DFT results

Q: What does SevenNet-0 (machine-learned potential) give for ZrVN2 (zirconium vanadium nitride) (space group P-6m2, no. 187)?
A: The average volume per atom is 10.5 A^3/atom.